Mg4NbO2S3 in Cm, No. 8; SG4 (remark: doubtful: the cell and its end members may not have kept one structure); ΔH_mix relative to Mg4NbO5 (I4/m) and Mg4NbS5 (I4/m): 132.4 meV/atom
Mg4NbS4O in Cm; r2SCAN (remark: doubtful: the cell and its end members may not have kept one structure); ΔH_mix relative to Mg4NbO5 (I4/m) and Mg4NbS5 (I4/m): 90.11 meV/atom